DFT results

Calculations on ordered In0.5Al0.5Se (space group Cc) with PET-OMAD-S (machine-learned potential) yield a ΔH_f of -0.59 eV/atom.
With optB88-vdW, we obtain for RuPtAl2 (space group P4/mmm) a DOS near E_F (about ±0.4 eV) of 0.203 states/eV per atom.
With OFR2, we obtain for neutral Mg on the Ir site (14-fold site) in Ir5Mg2B2As (space group P4/mbm) (40-atom supercell) a DOS near E_F (about ±0.4 eV) of 0.284 states/eV per atom.
Calculations on neutral K on the Rb site in Li2KRbSe2 (space group P4mm) (48-atom supercell, elemental reference states) with SCAN (remark: doubtful: it includes the strain energy of another functional's geometry) yield a ΔE_f of -0.08 eV.
Calculations on Nb5TaAsP5 (space group P1) with WC yield a calculated gap between the highest occupied and lowest unoccupied levels of 0.000 eV.
Calculations on the (100) surface of Ca6ZnGa (space group I4/mmm) (13.1 Å film) with r2SCAN yield an electron work function of 2.93 eV.
Calculations on InSb2Te2Se2 (space group P2/m) with MS1 yield a DOS near E_F (about ±0.4 eV) of 0.344 states/eV per atom.
With TM, we obtain for substitutional Nb on the vanadium site in Au3V (space group Pmmn) (1 of 8 replaced) (remark: doubtful: it includes the strain energy of another functional's geometry) an energy of substitution of -0.28 eV.
With N12, we obtain for the (100) surface of Ca3Zn (space group Pnma) (7.9 Å film) an electron work function of 2.36 eV.
Calculations on ReSrSi (space group P4/nmm) with PET-OMat-S (machine-learned potential) yield a mean atomic volume of 24.6 Å3/atom.
Calculations on SnHfO4(001) surface (space group P2/c) (film thickness 10.5 Å) with HSE06 yield a mean nearest-neighbour (NN) spacing of 2.001 Å, a film thickness measured between the outermost atomic centers of 9.519 Å and a minimum atomic pair distance r_min of 1.937 Å.
Calculations on BaSr2Sc2O6 (space group I4/mmm) with PBEsol yield a wavenumber of the lowest-lying optical phonon at the Brillouin zone centre (negative if imaginary) of 58.87 1/cm.